Computed values

Formula & Symmetry & Case & Theory & Remark & Result \\
\hline
LaMo2Si2C & P4/mmm & - & DFT-r2SCAN & - & lattice parameter a 4.236 angstrom; c lattice constant 5.479 angstrom; calculated density 6.738 g/cm3; average nearest-neighbor distance 2.338 angstrom \\
Cd2Mg3ZnS2Se4 & P1 & - & WC & - & hole effective mass m$_h$* harmonically averaged over directions 0.416 mₑ; mixing energy relative to CdZn$_2$SSe$_2$ and CdMg$_2$SSe$_2$ in the Imm2 structure 1.622 meV/atom \\
K5CuSbAs & R3m & - & DFT-PBEsol & doubtful & total (electronic + ionic) dielectric constant 15.5 \\
Zr2InN & P63/mmc & - & HSE12 & - & volume 17.3 A^3/atom \\
monoclinic FeSbS & P2$_1$/c, No. 14 & - & DD-r2SCANH & - & calculated minimum direct band gap 1.167 eV \\
tetragonal Ba$_4$H$_4$At$_3$I & I4mm, No. 107 & - & DFT-r2SCAN & - & min. optical phonon freq. at Γ (imag. as negative) 47.26 1/cm; one-third of the trace of the high-frequency dielectric tensor 4.468; static refractive index n(0) averaged over directions 2.114; birefringence (n$_e$ − n$_o$) 0.003 \\
Na2TlCl3 & Immm & - & DFT-PBEsol & - & min. optical phonon freq. at Γ (imag. as negative) 37.37 1/cm; one-third of the trace of the high-frequency dielectric tensor 3.329; static refractive index n(0) averaged over directions 1.825 \\
In3AlBi4 & #115 & - & DFT-PBEsol & - & Voigt–Reuss–Hill shear modulus 14.96 GPa; Hill-averaged Young's modulus 39.60 GPa; C$_{11}$ 59.30 GPa; C$_{12}$ 22.70 GPa; C$_{13}$ 30.43 GPa; C$_{33}$ 50.10 GPa \\
orthorhombic Sc$_2$Se$_2$Te & Immm, No. 71 & lattice fixed to that of Y$_2$Se$_2$Te & DFT-HSE06 & - & calculated VBM–CBM gap 2.15 eV \\
triclinic Cs$_3$RbAs$_4$H$_4$ & P1, No. 1 & under an applied pressure of 3 GPa & DFT-HSE06 & - & maximum first-shell Cs–neighbour separation r$_{max}$ 3.092 angstrom; ΔV/V$_0$ -19.52 % \\
TiIn & Pmma & - & DFT (LDA) & - & average Fermi velocity 2.195 10⁵ m/s \\
tetragonal NaMg$_4$PAs$_2$ & P4/mmm, No. 123 & - & optPBE-vdW & - & min. optical phonon freq. at Γ (imag. as negative) -37.41 1/cm \\
BAl2PAs2 & Immm & - & DFT-PBEsol & - & formation enthalpy 0.20 eV per atom \\
SrCaSn2TeS3 & Pm & - & DFT (LDA) & doubtful: it includes the strain energy of another functional's geometry & formation enthalpy -1.20 eV per atom \\
Ag2CdSiS4 & I-42m & - & DFT-PBEsol & - & C$_{33}$ 85.64 GPa; C$_{44}$ 23.30 GPa; polycrystalline Poisson's ratio ν (Hill average) 0.378; v$_L$ (polycrystal) 4.474 km s⁻¹; transverse sound velocity v$_t$ of the polycrystalline aggregate 1.981 km s⁻¹; Debye temperature derived from elastic moduli 239.2 K \\
Y2Fe4Si3Ge & Amm2 & +2.4% biaxial strain in the (001) plane & WC & - & density of states N(E) averaged over approximately E$_F$ ± 0.2 eV 0.715 states/eV per atom \\
monoclinic K$_2$NaRbAg$_2$Bi$_2$ & Pm, No. 6 & - & DFT-HSE06 & - & calculated VBM–CBM gap 1.06 eV \\
Li2SrSiO4 & I-42m & - & DFT (LDA) & - & formation enthalpy -3.06 eV per atom \\
WPd2 & Immm & - & DFT-PBEsol & - & density of states N(E) averaged over approximately E$_F$ ± 0.2 eV 0.570 states/eV per atom; average Fermi velocity 4.946 10⁵ m/s; Voigt–Reuss–Hill shear modulus 122.0 GPa; Hill-averaged Young's modulus 318.5 GPa; polycrystalline Poisson's ratio ν (Hill average) 0.305; v$_L$ (polycrystal) 5.378 km s⁻¹ \\
triclinic SrCu$_2$GeS$_3$Se & P1, No. 1 & - & PET-OMat-S+D3(BJ) (machine-learned potential) & - & Voigt–Reuss–Hill shear modulus 19.49 GPa; Hill-averaged Young's modulus 51.12 GPa; highest Gamma-point phonon wavenumber of the calculated cell 395.2 1/cm; polycrystalline Poisson's ratio ν (Hill average) 0.311; v$_L$ (polycrystal) 3.930 km s⁻¹; transverse sound velocity v$_t$ of the polycrystalline aggregate 2.057 km s⁻¹ \\
MgSc2SnN4 & I-42m & - & HSE12s & - & C$_{13}$ 126.9 GPa; C$_{33}$ 185.8 GPa; C$_{44}$ 83.62 GPa; polycrystalline Poisson's ratio ν (Hill average) 0.330; v$_L$ (polycrystal) 7.186 km s⁻¹; transverse sound velocity v$_t$ of the polycrystalline aggregate 3.618 km s⁻¹ \\
monoclinic Cd$_3$ZnS$_3$Te & Pm, No. 6 & - & MACE-MPA-0+D3(BJ) (machine-learned potential) & without LO-TO splitting & top zone-centre optical mode 284 1/cm \\
orthorhombic Ir$_2$CoCuAl$_4$ & C222, No. 21 & - & DFT-HSE06 & without LO-TO splitting & top zone-centre optical mode 497 1/cm \\
L12 ZrIr$_3$ & - & - & DFT (LDA) & - & density of states N(E) averaged over approximately E$_F$ ± 0.2 eV 0.667 states/eV per atom; average Fermi velocity 5.395 10⁵ m/s \\
tetragonal AgHg$_2$AlSe$_4$ & I-42m, No. 121 & - & DFT-r2SCAN & without LO-TO splitting & top zone-centre optical mode 342 1/cm \\
tetragonal Pt$_2$Ni$_2$GeSi & P4mm, No. 99 & - & WC & - & volume 13.2 A^3/atom \\
RbTlCuAuI4 & C2 & -1% uniaxial strain along [100] & DFT-PBEsol & - & min. optical phonon freq. at Γ (imag. as negative) 19.70 1/cm \\
tetragonal LaSeO & I4/mmm, No. 139 & - & DFT-PBEsol & doubtful & one-third of the trace of the high-frequency dielectric tensor 6.289; Tr(κ$_L$)/3 at 300 K 7.975 W/m·K; lattice thermal conductivity κ$_⊥$ (normal to c) at 300 K 10.27 W/m·K; κ$_L$,c(300 K) 3.383 W/m·K; isotopically pure lattice thermal conductivity κ$_{pure}$ at 300 K, averaged over x, y and z 8.125 W/m·K; static refractive index n(0) averaged over directions 2.508 \\
half-Heusler ScPdSb & F-43m, No. 216 & - & DFT-HSE06 & - & calculated minimum direct band gap 1.456 eV \\
tetragonal Pd$_2$CuIn & P4/mmm, No. 123 & - & DFT-PBEsol & - & density of states N(E) averaged over approximately E$_F$ ± 0.2 eV 0.221 states/eV per atom; average Fermi velocity 6.492 10⁵ m/s; intraband plasma frequency ω$_p$ (isotropic average) 4.943 eV; basal-plane Drude plasma energy ħω_p 4.331 eV; ħω_p,c 5.982 eV; ρ × λ (directional average) 17.47 10⁻¹⁶ Ω m² \\
B2 RhAl & Pm-3m, No. 221 & -1% equibiaxial strain in (110) & DFT-PBEsol & without LO-TO splitting & top zone-centre optical mode 310 1/cm \\
MnIr3 & P4/mmm & +2.25% biaxial strain in the (110) plane, other dimensions held & DFT (LDA) & not the ground state & density of states N(E) averaged over approximately E$_F$ ± 0.4 eV 1.089 states/eV per atom; largest atomic spin magnetic moment 2.206 Bohr magnetons \\